Crystal	Case	Method	Formation energy (charge +1, Fermi level at VBM) [eV]	Formation energy (charge -1, Fermi level at VBM) [eV]
zinc-blende ZnTe	H(i) center, under the most favorable growth conditions for the defect	r2SCAN+rVV10 with HSE06 band edges	1.29	3.33